## CaZn5Te6 (space group P3m1)
MACE-MPA-0 (machine-learned potential) results
formation energy per atom: -0.62 eV atom⁻¹

## Au2MnGeSe4 (space group I-42m)
vdW-DF2 results
remark: doubtful
formation energy per atom: -0.18 eV atom⁻¹

## RuPd (space group P-3m1)
MS-B86bl results
formation energy per atom: 0.05 eV atom⁻¹

## LaAgSeS (space group P3m1)
HSE06 results
formation energy per atom: -1.52 eV atom⁻¹

## ordered Hf1.5Zr0.25Ti0.25Rh (space group I4mm)
r2SCAN results
formation energy per atom: -0.62 eV atom⁻¹

## ordered CaMgSe1.5S0.5 (space group Amm2)
r2SCAN results
formation energy per atom: -1.85 eV atom⁻¹

## HfNi2Ge (space group P6_3/mmc)
HSE06 results
remark: doubtful: it includes the strain energy of another functional's geometry
formation energy per atom: -0.66 eV atom⁻¹

## Mg2RuGa (space group P63/mmc)
rSCAN results
remark: doubtful: it includes the strain energy of another functional's geometry
formation energy per atom: -0.22 eV atom⁻¹

## SrMgAu2Sn (space group I-4m2)
HSE06 results
formation energy per atom: -0.61 eV atom⁻¹

## ordered In0.75Al0.25N (space group R3m)
HSE06 results
formation energy per atom: -0.22 eV atom⁻¹

## Cd5SnS4Se2 (space group P-3m1)
SOGGA results
formation energy per atom: -0.49 eV atom⁻¹

## Co3Pt6Cu2Ni (space group C2/m)
rVV10 results
remark: doubtful: it includes the strain energy of another functional's geometry
formation energy per atom: -0.02 eV atom⁻¹

## YHfN (space group P-6m2)
LDA results
formation energy per atom: -1.33 eV atom⁻¹

## Ir2CuAl4 (space group R-3m)
LDA results
remark: doubtful: it includes the strain energy of another functional's geometry
formation energy per atom: -0.71 eV atom⁻¹

## LaNi2B2C (lanthanum nickel borocarbide) (space group I4/mmm)
RPA@r2SCAN results
formation energy per atom: -0.42 eV atom⁻¹

## Mn4Rh4Bi3Sb (space group P-43m)
SevenNet-l3i5 (machine-learned potential) results
formation energy per atom: -0.14 eV atom⁻¹

## CrFe2Rh (space group I4/mmm)
LDA results
remark: doubtful: it includes the strain energy of another functional's geometry
formation energy per atom: 0.02 eV atom⁻¹

## ScZn2 (space group P-3m1)
HSE06 results
formation energy per atom: -0.31 eV atom⁻¹

## ZnLa2SiO6 (space group R-3)
PBEsol results
formation energy per atom: -2.95 eV atom⁻¹

## TiMo5Al2C4 (space group P3m1)
PBEsol results
formation energy per atom: -0.23 eV atom⁻¹

## V2IrC (space group R3m)
HSE06 results
formation energy per atom: -0.68 eV atom⁻¹

## BeHg3Te2S2 (space group Cmm2)
r2SCAN+SOC results
formation energy per atom: -0.33 eV atom⁻¹

## GaAl2BSb4 (space group Pmm2)
r2SCAN results
formation energy per atom: -0.01 eV atom⁻¹

## BAl3N3P (space group Amm2)
LDA results
formation energy per atom: -1.19 eV atom⁻¹